{"formula": "La₄TeSeS₂", "sg": "#10", "xc": "r2SCAN+rVV10", "reflectance (450 nm) [%]": 16, "reflectance (550 nm) [%]": 17, "reflectance (633 nm) [%]": 46, "reflectance (650 nm) [%]": 52}
{"formula": "NbCo₂Rh", "sg": "#123", "xc": "r²SCAN", "reflectance (450 nm) [%]": 66, "reflectance (550 nm) [%]": 65, "reflectance (633 nm) [%]": 66, "reflectance (650 nm) [%]": 66}
{"formula": "PdAg₂Au", "sg": "#216", "xc": "r²SCAN", "reflectance (450 nm) [%]": 53, "reflectance (550 nm) [%]": 53, "reflectance (633 nm) [%]": 60, "reflectance (650 nm) [%]": 62}
{"formula": "CuAl", "sg": "#63", "xc": "r²SCAN", "reflectance (450 nm) [%]": 61, "reflectance (550 nm) [%]": 62, "reflectance (633 nm) [%]": 65, "reflectance (650 nm) [%]": 66}
{"formula": "RhPd₂Pt", "sg": "#123", "xc": "r²SCAN", "reflectance (450 nm) [%]": 70, "reflectance (550 nm) [%]": 74, "reflectance (633 nm) [%]": 76, "reflectance (650 nm) [%]": 76}
{"formula": "B2 ScPt", "sg": "Pm-3m", "xc": "r²SCAN", "reflectance (450 nm) [%]": 12, "reflectance (550 nm) [%]": 56, "reflectance (633 nm) [%]": 64, "reflectance (650 nm) [%]": 64}
{"formula": "Ta₄Sn", "sg": "#12", "xc": "r²SCAN", "reflectance (450 nm) [%]": 51, "reflectance (550 nm) [%]": 54, "reflectance (633 nm) [%]": 56, "reflectance (650 nm) [%]": 55}
{"formula": "Ag5Zn2Al5", "sg": "C2/m", "xc": "r²SCAN", "reflectance (450 nm) [%]": 78, "reflectance (550 nm) [%]": 78, "reflectance (633 nm) [%]": 78, "reflectance (650 nm) [%]": 78}
{"formula": "Mn₃NiN antiperovskite", "xc": "r²SCAN", "reflectance (450 nm) [%]": 49, "reflectance (550 nm) [%]": 50, "reflectance (633 nm) [%]": 50, "reflectance (650 nm) [%]": 50}
{"formula": "Ti₃PdN", "sg": "#221", "xc": "r²SCAN", "reflectance (450 nm) [%]": 46, "reflectance (550 nm) [%]": 56, "reflectance (633 nm) [%]": 54, "reflectance (650 nm) [%]": 57}
{"formula": "Y3BBi", "sg": "Pm-3m", "xc": "r2SCAN+rVV10", "reflectance (450 nm) [%]": 39, "reflectance (550 nm) [%]": 41, "reflectance (633 nm) [%]": 48, "reflectance (650 nm) [%]": 49}
{"formula": "BaMg4Zn9", "sg": "I4/mcm", "xc": "r²SCAN", "reflectance (450 nm) [%]": 72, "reflectance (550 nm) [%]": 68, "reflectance (633 nm) [%]": 68, "reflectance (650 nm) [%]": 68}
{"formula": "YbRhAl", "sg": "#62", "xc": "r²SCAN", "reflectance (450 nm) [%]": 53, "reflectance (550 nm) [%]": 55, "reflectance (633 nm) [%]": 56, "reflectance (650 nm) [%]": 57}
{"formula": "Ni2Pt3Ga3", "sg": "P63/mcm", "xc": "r²SCAN", "reflectance (450 nm) [%]": 46, "reflectance (550 nm) [%]": 50, "reflectance (633 nm) [%]": 57, "reflectance (650 nm) [%]": 57}
{"formula": "Pd₈Ga₂Ge", "sg": "#71", "xc": "r²SCAN", "reflectance (450 nm) [%]": 58, "reflectance (550 nm) [%]": 62, "reflectance (633 nm) [%]": 63, "reflectance (650 nm) [%]": 63}
{"formula": "YNi4Au", "sg": "F-43m", "xc": "r²SCAN", "reflectance (450 nm) [%]": 57, "reflectance (550 nm) [%]": 65, "reflectance (633 nm) [%]": 66, "reflectance (650 nm) [%]": 66}